Q: What does r²SCAN+D3(BJ) give for a sheet of monoclinic TiPtSe4 (C2/m) (1-layer)?
A: The cleavage energy is 0.43 J/m2.